Computed values

Calculations on LaLi<sub>2</sub>Au<sub>3</sub> [P4/mmm] with HSEsol yield a computed VBM–CBM gap of 0.00 eV.
Calculations on akermanite Ca<sub>2</sub>MgSi<sub>2</sub>O<sub>7</sub> with DFT (r2SCAN) yield a ΔH<sub>f</sub> of -3.26 eV/atom. When it is measured, the formation enthalpy is -3.3497 eV/atom (akermanite, 298.15 K).
Calculations on LuCu<sub>2</sub>Si [Cmcm] ((100)-plane biaxial strain: -1%) with PET-OMat-S (machine-learned potential) yield a volume per atom of 15.5 Å^3/atom.
With DFT (r2SCAN), we obtain for Cr3C2 [Cmcm] (+2% biaxial strain in the (001) plane) a D(E) averaged from about 0.2 eV below to about 0.2 eV above E<sub>F</sub> of 0.704 states/eV per atom, a strain energy per atom of 12.12 meV per atom and a mean in-plane stress σ<sub>∥</sub> (positive = tensile) of 10.82 GPa.